r²SCAN+rVV10 gives the reaction N-H* + MoO2Cl2 → N-MoO2Cl* + HCl at a full inhibitor layer of pinacolborane (bound by HBpin + H* → BC6H12O2* + H2; 1.7 per nm²), less one molecule per cell, on amorphous Si3N4 with 4.3 NH2 and 4.3 NH per 100 Å² of surface (supercell area of 1.16 nm²) (remark: not checked against measurements; its edge-sharing tetrahedra may be unusually reactive; one patch of a glass that a learned potential made; the slab has a lower form) an ETS relative to the separated reactants of -0.16 eV, an energy barrier with respect to the adsorbed state of 1.31 eV, a reaction energy to the adsorbed products, relative to the separated reactants of -0.51 eV and an overall reaction energy, separated reactants to separated products of -0.04 eV. r²SCAN+rVV10 gives the reaction HfCl4 → HfCl3* + Cl* at a full inhibitor layer of 1-hexyne (bound by BuCCH → C6H9* + ½ H2; 5.4 per nm²) on bare (110) face of tungsten (supercell area of 1.48 nm²) (remark: not checked against measurements; the inhibitors move aside, over an unknown barrier; the top may be a constrained point on the way into the layer) an ETS relative to the separated reactants of 1.58 eV and an ETS(inhibited) − ETS(uninhibited), each at its best site of 4.60 eV. PBE0-D3(BJ) on r²SCAN+rVV10 geometries predicts that the reaction Si-H + H2O → Si-OH + H2 of one molecule with one Si-H bond in amorphous SiCN:H dielectric whose H atomic fraction is 39% (represented by Si36N22C28H54) (one representative 1.49 Å bond, attacked Si coordinated by 1 H and 3 C, leaving H by 1 Si) (remark: barely checked against measurements; the glass is a bond-switching model; probably about 0.2 eV too low, to judge by coupled cluster on molecules) has a relative TS energy ΔETS (w.r.t. the gas-phase reactant and guest-free glass) of 1.51 eV and an energy barrier relative to the most stable pre-reaction complex at the bond of 1.83 eV. optB88-vdW//r²SCAN+rVV10 gives the reaction O-H* + Hf(MeCp)2Me2 → O-Hf(MeCp)2Me* + CH4 (Hf(MeCp)2Me2 = dimethylbis(methylcyclopentadienyl)hafnium) at a full inhibitor layer of (dimethylamino)trimethylsilane (bound by SiMe3(NMe2) + H* → SiC3H9* + C2H7N; 2.5 per nm²), less one molecule per cell, on amorphous HfO2 with 6.7 OH/nm² (supercell area of 1.19 nm²) (remark: not checked against measurements; one patch of a glass that a learned potential made) an ETS relative to the separated reactants of 0.13 eV, an energy barrier with respect to the adsorbed state of 1.45 eV and an ETS(inhibited) − ETS(uninhibited), each at its best site of 0.72 eV. optB88-vdW//r²SCAN+rVV10 gives the reaction [C6H3N3]H* + RuO4 → [C6H3N3]ORuO2(OH)* at a full inhibitor layer of benzotriazole (bound by benzotriazole → C6H4N3* + ½ H2; 5.0 per nm²) on bare TiN(100) slab (supercell area of 1.78 nm²) (remark: not checked against measurements; from a constrained structure, not a true saddle; the true top may be higher) an ETS relative to the separated reactants of -0.12 eV. HSE06-D3(BJ)//r²SCAN+rVV10 gives the reaction Ru(tmm)(CO)3 → Ru(tmm)(CO)2* + CO (Ru(tmm)(CO)3 = tricarbonyl(trimethylenemethane)ruthenium) at a full inhibitor layer of bis(dimethylamino)dimethylsilane (bound by SiMe2(NMe2)2 + H* → SiC4H12N* + C2H7N; 1.8 per nm²), less one molecule per cell, on amorphous Al2O3 with 7.2 OH/nm² (supercell area of 1.11 nm²) (remark: not checked against measurements; an unconfirmed saddle; one patch of a glass that a learned potential made; the slab has a lower form) an ETS relative to the separated reactants of 0.84 eV, an energy barrier with respect to the adsorbed state of 1.69 eV and an ETS(inhibited) − ETS(uninhibited), each at its best site of 0.09 eV. rev-vdW-DF2//r²SCAN+rVV10 predicts that the reaction O-H* + MoO2Br2 → O-MoO2Br* + HBr at a full inhibitor layer of bis(dimethylamino)dimethylsilane (bound by SiMe2(NMe2)2 + H* → SiC4H12N* + C2H7N; 2.1 per nm²) on amorphous SiO2 with 4.1 OH/nm² (supercell area of 1.45 nm²) (remark: not checked against measurements; an unconfirmed saddle; one patch of a glass that a learned potential made; the slab has a lower form) has an ETS relative to the separated reactants of 0.22 eV, an energy barrier with respect to the adsorbed state of 0.92 eV and an ETS(inhibited) − ETS(uninhibited), each at its best site of 0.07 eV. r²SCAN on r²SCAN+rVV10 geometries gives the reaction Si-H + H2 → Si-H + H2 of one molecule with one Si-H bond in SiN:H (amorphous, H content 20 at.%, model Si44N62H26) (one representative 1.47 Å bond, attacked Si coordinated by 1 H and 3 N, leaving H by 1 Si) (remark: barely checked against measurements; the glass is a bond-switching model; other bonds change too; probably about 0.2 eV too low, to judge by coupled cluster on molecules) a relative TS energy ΔETS (w.r.t. the gas-phase reactant and guest-free glass) of 2.74 eV and an energy barrier relative to the most stable pre-reaction complex at the bond of 2.67 eV.